Pd3Bi (Pmma, No. 51), structure relaxed with r2SCAN, axes chosen so that a > b > c
functional: r2SCAN + SOC
ρ₀λ product along a (constant mean free path approximation): 22.2 ×10⁻¹⁶ Ω m²
b-axis ρ₀λ figure of merit in the constant-mean-free-path approximation: 29.2 ×10⁻¹⁶ Ω m²
c-axis ρ₀λ figure of merit in the constant-mean-free-path approximation: 14.7 ×10⁻¹⁶ Ω m²
resistivity × mean free path (constant MFP, based on direction-averaged conductivity): 20.3 ×10⁻¹⁶ Ω m²

the gas-phase reaction GeHI3 → GeI3 + H
functional: ωB97M(2)//PBE0-D3(BJ)
reaction enthalpy for bond cleavage at 298 K: 299.1 kJ/mol

amorphous 1:3:2 indium-gallium-zinc oxide, Zn atom (bonded to 4 O; 2.92 Å from the defect) at interstitial H (charge -1; as H on metal; nearest metals In at 1.8 Å, Ga at 2.7 Å, Ga at 2.7 Å, Zn at 2.8 Å and Zn at 2.9 Å)
functional: LAK on r2SCAN geometries
remark: such values missed their lab check; a learned potential made the glass; usually not the lowest form at this charge
C_Q (e²qQ/h) of ⁶⁷Zn: 20.6 MHz

(Zn, Zr)-codoped AlN in the rocksalt structure (16.7% and 16.7% of cation sites, respectively), no applied stress, one SQS realization with cell contents Al32Zn8Zr8N48
functional: DFT (LDA)
remark: not checked against measurements
lattice parameter a: 4.178 angstrom

tetragonal (P42/nmc) ZrO2 doped with 6.25 at.% Ti (cation basis), epitaxially strained to the (001) plane of the polar phase at -3% biaxial strain, in its own lowest-energy orientation, single Zr30Ti2O64 SQS
functional: r2SCAN+rVV10
cell volume normalised by the number of cation sites: 32.87 Å3
mean in-plane stress (tensile positive): -8.7 GPa

bare β-Ga2O3(010), ligand transfer O* + SiF4 → O-SiF3* + F*, which hands F to a top Ga atom (originally bonded to 3 O), 1.37 nm² cell
functional: RPBE//r2SCAN+rVV10
remark: not checked against measurements; the surface is metastable, as it has a lower form
reactant adsorption energy before reaction (negative means binding): -0.52 eV
energy of the product relative to the separated reactants: -0.87 eV
E_rxn at the lowest-energy site found, separated reactants → product: -1.48 eV

amorphous GeO2, reaction Ge-O + H2O → Ge-OH + H-O of one molecule with one Ge-O bond, at one 1.77 Å bond picked for a low transition state and for a low product, with the attacked Ge bonded to 4 O, and the leaving O to 2 Ge at an angle of 114° to the bond, at the transition state
functional: r2SCAN+rVV10
remark: a learned potential made the glass
Bader charge on the attacked Ge atom: 2.52 e
Bader charge of the leaving oxygen: -1.22 e
net Bader charge on the reacting molecule's O: -1.25 e
QTAIM charge of the transferred H atom: 0.64 e

beta-silicon nitride, Mg_Si–O_N, charge +1, spin 1, on the N site with 3 Si at a mean 1.74 Å, about C1 symmetry, nucleus: N with 2 Si at 1.74 Å and 1 Mg at 1.97 Å, with the most spin
functional: PBEsol on HSE06 geometries
¹⁴N Fermi contact hyperfine constant: 6.84 MHz
¹⁴N anisotropic hyperfine constant b (A∥ = a + 2b): 12.9 MHz
¹⁴N nuclear quadrupole coupling constant: 3.22 MHz
net spin within the atom's Voronoi cell: 0.542 electrons